Simulation summary

With WC, we obtain for a neutral missing Ga atom in SrLaGaO4 (I4mm) (supercell size: 35 atoms, reference: pure elements) (remark: doubtful: it includes the strain energy of another functional's geometry) an E_f of 8.48 eV. Calculations on a neutral missing As atom in ordered InP0.5As0.5 (P-4m2) (supercell size: 32 atoms, reference: pure elements) with PBE yield an E_f of 2.43 eV. Calculations on a neutral Ga vacancy in Cu2GaInO4 (P-3m1) (32-atom cell, from the pure elements) with PET-OMat-S+D3(BJ) (machine-learned potential) yield an E_f of 6.61 eV. With PBEsol, we obtain for a neutral missing N atom (site 1 of 5) in Ga6N5P (P3m1) (supercell size: 36 atoms, reference: pure elements) an E_f of 3.73 eV. With SCAN, we obtain for a neutral Sb vacancy in NiSb2 (Pnnm) (24-atom cell, Ni-rich) (remark: doubtful: it includes the strain energy of another functional's geometry) an E_f of 1.66 eV. Calculations on neutral Si on the W site in WNbSi4 (C2/m) (supercell size: 36 atoms, reference: pure elements) with PBE yield an E_f of 3.55 eV. With PET-OMat-S+D3(BJ) (machine-learned potential), we obtain for a neutral missing As atom (next to 3 Ga and 1 In) in ordered In0.6Ga0.4P0.6As0.4 (Cm) (supercell size: 30 atoms, reference: pure elements) an E_f of 2.95 eV. With r2SCAN, we obtain for a neutral missing Ir atom in RuIr2Si6 (P-3m1) (supercell size: 36 atoms, reference: pure elements) (remark: doubtful) an E_f of 2.59 eV.